Computed values

In2Ga2PAs3 (space group R3m), neutral As-on-In antisite (next to 4 As), 32-atom cell; PBEsol; calculated gap between filled and empty levels 0.000 eV
niobium monophosphide (space group No. 109), neutral P antisite on the Nb site, 36 atoms per supercell; PBE; calculated gap between filled and empty levels 0.000 eV
diamond cubic elemental silicon, neutral vacancy, 32 atoms per supercell; PBE (remark: doubtful: the moment doesn't fit the electron count, so bands are partly filled on this k-mesh); calculated gap between filled and empty levels 0.000 eV
InAlPSb (space group No. 160), Ge-for-Sb substitution, on 1 of 7 sublattice sites; PBE; calculated gap between filled and empty levels 0.000 eV
Cd4SeTe3 (space group No. 160), In-for-Cd substitution (site 1 of 4), doped with 25% indium; AM05; calculated gap between filled and empty levels 0.000 eV
α-gallium germanium telluride, As-for-Te substitution, doped with 25% arsenic; PBE+D3; calculated gap between filled and empty levels 0.000 eV
HfPdSi (space group No. 62), Zr-for-Hf substitution, doped with 12.5% zirconium; PBEsol; calculated gap between filled and empty levels 0.000 eV
WMoSeTe3 (space group P3m1), neutral Te vacancy (site 3 of 3), 24-atom cell; PBE0@PBE; calculated gap between filled and empty levels 1.231 eV
InGa3Sb4 (space group No. 38), Sn-for-Sb substitution (next to 2 Ga and 2 In), doped with 25% tin; r2SCAN; calculated gap between filled and empty levels 0.000 eV
SiGe (space group No. 156), In-for-Si substitution (site 4 of 6), on 1 of 18 sublattice sites; PBEsol; calculated gap between filled and empty levels 0.000 eV
InGa3Al2Sb6 (space group No. 156), Pb-for-Ga substitution (site 3 of 3), on 1 of 9 sublattice sites; LDA; calculated gap between filled and empty levels 0.000 eV
trigonal Te (space group P3121), neutral O interstitial, 27-atom cell; PBE; calculated gap between filled and empty levels 0.018 eV
SnWO5 (space group No. 8), In-for-Sn substitution (site 2 of 3), on 1 of 6 sublattice sites; HSE06; calculated gap between filled and empty levels 2.009 eV; net spin moment of the cell 1 μB; largest spin moment on one atom 0.856 μB
Sn2GeSi (space group P-4m2), B substituting for Si, 1 in 8; PBEsol; calculated gap between filled and empty levels 0.000 eV
WMoS2Te2 (space group P-6m2), neutral S vacancy, 24-atom cell; r2SCAN+D3(BJ); calculated gap between filled and empty levels 0.000 eV
Cs4NCl (space group No. 215); LDA; calculated gap between filled and empty levels 0.000 eV